DFT results

Q: What does DFT (LDA) give for IrLu4La2Te2 [#38] (remark: doubtful: it includes the strain energy of another functional's geometry)?
A: The ΔE_mix vs. P-62m La6IrTe2 and P-62m Lu6IrTe2 is 123.4 meV per atom.